DFT results

HISS run on Se vacancy near the interface of amorphous HfO2 on monolayer WSe2, at a depth of 1.6 Å in single-layer WSe2 from interface 1 (remark: one site in one model; shallow levels aren't counted) finished: energetically favored charge state with E_F at the top of the valence band of monolayer WSe2 = 0.00 e, stable defect charge at E_C − E_F = 0 in 1L WSe2 = -2 e